First-principles data

Task: estimate the DFT-PBEsol result for Y7AuO12 [P1, No. 1] (near configuration) (remark: doubtful: the cell isn't fully relaxed).
Answer: interaction energy of the pair (negative for attraction) -1.792 eV